Crystal; Space group; System; experiment; Method; Remark; Result
ZnSiN2; R3m; -; -; PBE+D3(BJ); -; "elastic modulus C13 91.70 GPa; elastic modulus C33 369.6 GPa; elastic modulus C44 75.03 GPa"
CdSiMoO6; P312, #149; +1.2% uniaxial strain along [1-100]; -; DFT (PBEsol); -; cell volume per atom 11.2 Å³ per atom
rutile NbO2; P42/mnm, #136; -; formation enthalpy -190.9 kcal/mol (tetragonal, TiO2 type, 298 K); DFT (PBEsol); -; formation enthalpy -2.65 eV/atom
ordered InGa0.5Al0.5O3; P-6m2, #187; -; -; DFT (PBEsol); -; "cell length a 3.293 angstrom; c 11.98 angstrom; density 6.230 g cm⁻³; average nearest-neighbor distance 1.964 angstrom; min. Ga–1NN distance 1.901 angstrom; maximum first-shell Ga–neighbour separation r_max 1.973 angstrom"
Ag5CuSn6; P-3m1, #164; -0.5% biaxial strain in the (0001) plane; -; PBE+D3(BJ); -; cell volume per atom 21.8 Å³ per atom
Ba2TiRuO6; Fm-3m, #225; started as I4/m; -; DFT (PBE); -; "DOS at EF 0.234 states/eV per atom; E − E(Fm-3m) 0.00 meV per atom"
Ag4LiF5; R-3m, #166; -; -; SevenNet-0 (machine-learned potential); doubtful: it relaxed to a cell whose proportions differ from the given one's by over 8%; cell volume per atom 13.9 Å³ per atom
ordered Ba0.5Sr0.5HfO3; P4/mmm, #123; -; -; AM05; -; CBM effective mass 0.46 m0
NbN; Fm-3m, #225; on the lattice of ZrN; -; PBE+SOC; -; "electronic density of states near the Fermi level (within about 0.2 eV) 0.599 states/eV per atom; ⟨vF⟩ 7.071 10⁵ m/s"
Pt2Ni3Ge2Si3; P3m1, #156; at 6 GPa; -; DFT (PBEsol); -; cell volume per atom 14.4 Å³ per atom
MnRu11C4; Amm2, #38; -; -; DFT (PBE); -; largest on-site spin moment 2.590 Bohr magnetons
La2CoFeO6; P4/mmm, #123; -; -; DFT (PBE); -; cell volume per atom 11.5 Å³ per atom
SbBN2; P-6m2, #187; -; -; DFT-LDA; -; cell volume per atom 12.1 Å³ per atom
B2NAs; P-4m2; -1% uniaxial strain along [001]; -; HSEsol; -; computed energy gap 0.63 eV
W4VN5; I4/m, #87; at 3 GPa; -; DFT (PBEsol); -; "cell length a 6.828 angstrom; c 4.218 angstrom; density 14.46 g cm⁻³; average nearest-neighbor distance 2.095 angstrom"
Nb; Im-3m; -; -; WC; -; "electronic density of states near the Fermi level (within about 0.2 eV) 1.475 states/eV per atom; ⟨vF⟩ 5.751 10⁵ m/s"